Calculated properties

With HSE06 (relaxed in HSE06), we obtain for H_i defect in amorphous In-Sn oxide, cation ratio In:Sn = 9:1 (E_F at CBM, ½H₂ as reference state, 153-atom structure no. 3) (remark: a learned potential made the glass; not checked against measurements) an E_form (q = +1, most stable site) of -1.45 eV and a defect formation energy at the lowest-energy site (q = -1, only the hydride counted for q = -1) of 1.19 eV.